Simulation summary

crystal	case	theory	remark	log10 of the desorption rate constant in s⁻¹ at 200 °C	log10 of the desorption rate constant in s⁻¹ at 300 °C	log10 of the desorption rate constant in s⁻¹ at 400 °C
Al(CH3CH(CH2)CH3)2(EtCp) adsorbed on Al-terminated NiAl(100)	-	detailed balance with unit sticking on optB88-vdW//rev-vdW-DF2	the same calculation in rev-vdW-DF2 missed its lab check on binding energies; a bond is so stretched that an adsorbate may be little more than its pieces; an adsorbate's ring lies on the surface, and has nearly left its metal; some starts fell apart, so it may be short-lived	-12.8	-6.9	-2.7
cyclo[C(CH3)CH2CH2CH2CH] adsorbed on Al-terminated D023-ZrAl3(110)	-	detailed balance with unit sticking on rev-vdW-DF2	this method missed its lab check on binding energies	8.8	10.4	11.5
HCHO adsorbed on N-terminated ε-TaN(10-11)	-	detailed balance with unit sticking on r2SCAN+rVV10//rev-vdW-DF2	the same calculation in rev-vdW-DF2 missed its lab check on binding energies	-19.5	-13.1	-8.6
H2 adsorbed on Ir(100)	-	detailed balance with unit sticking on r2SCAN+rVV10//rev-vdW-DF2	the same calculation in rev-vdW-DF2 missed its lab check on binding energies; some starts fell apart, so it may be short-lived	11.5	11.5	11.4
adsorbed TiCl<sub>3</sub> on Si/Ti-terminated Ti<sub>5</sub>Si<sub>3</sub>(0001)	-	detailed balance with unit sticking on rev-vdW-DF2	this method missed its lab check on binding energies; the program warned about an electronic state	-27.5	-19.6	-14.1
SiCl2F2 adsorbed on Si-terminated ZrSi2(021) (axes c < a < b)	-	detailed balance with unit sticking on r2SCAN+rVV10//rev-vdW-DF2	the same calculation in rev-vdW-DF2 missed its lab check on binding energies	13.2	13.6	13.8
Al(CH<sub>3</sub>)<sub>2</sub>F adsorbate on Ni<sub>2</sub>Al<sub>3</sub>(10-11), Al-terminated	-	detailed balance with unit sticking on RPBE//rev-vdW-DF2	the same calculation in rev-vdW-DF2 missed its lab check on binding energies	5.9	7.8	9.1
Ru(acac)2(CO)2 adsorbed on Ru(10-15)	acac: acetylacetonate	detailed balance with unit sticking on optB88-vdW//rev-vdW-DF2	the same calculation in rev-vdW-DF2 missed its lab check on binding energies; some starts fell apart, so it may be short-lived	-16.3	-9.7	-5.1
adsorbed SiCl<sub>2</sub> on the silicon-terminated (210) surface of HfSi (indexed with b < c < a)	-	detailed balance with unit sticking on rev-vdW-DF2	this method missed its lab check on binding energies	-10.6	-5.8	-2.5
AlH3(N(CH3)3) adsorbed on Al/Cu-terminated θ-CuAl2(101)	-	detailed balance with unit sticking on r2SCAN+rVV10//rev-vdW-DF2	the same calculation in rev-vdW-DF2 missed its lab check on binding energies; a bond is so stretched that an adsorbate may be little more than its pieces	3.0	5.5	7.2
C2H2 adsorbed on Al/Cu-terminated η2-CuAl(001) (axes b < c < a)	-	detailed balance with unit sticking on rev-vdW-DF2	this method missed its lab check on binding energies	-4.7	-1.0	1.6
adsorbed AlH<sub>2</sub>(CH<sub>3</sub>) on Al/Ru-terminated RuAl(110)	-	detailed balance with unit sticking on r2SCAN+rVV10//rev-vdW-DF2	the same calculation in rev-vdW-DF2 missed its lab check on binding energies; a bond is so stretched that an adsorbate may be little more than its pieces; the slab's lower magnetic state isn't used	-30.1	-22.0	-16.4
PH<sub>3</sub> adsorbate on Mo<sub>5</sub>Si<sub>3</sub>(110), Si-terminated	-	detailed balance with unit sticking on r2SCAN+rVV10//rev-vdW-DF2	the same calculation in rev-vdW-DF2 missed its lab check on binding energies	0.7	3.4	5.3
Rh(CH<sub>2</sub>CHCH<sub>2</sub>)<sub>3</sub>(ads) on Rh(100)	-	detailed balance with unit sticking on r2SCAN+rVV10//rev-vdW-DF2	the same calculation in rev-vdW-DF2 missed its lab check on binding energies; a bond is so stretched that an adsorbate may be little more than its pieces	-35.5	-26.2	-19.6
CH2CNH adsorbed on Pt(111)	-	detailed balance with unit sticking on r2SCAN+rVV10//rev-vdW-DF2	the same calculation in rev-vdW-DF2 missed its lab check on binding energies	-6.5	-2.1	0.9